Computed values

ScSnTe (P4/nmm) / r2SCAN+rVV10 / bare intraband plasma frequency ħω_p 4.81 eV / minimum Drude plasma frequency over polarization directions 2.42 eV / lowest plasmon frequency 16.01 eV / solar absorptance at zero transmittance 47 % / luminous transmittance T_lum for a 10 nm thin film 27 % / spectral width of the hyperbolic regime 0.29 eV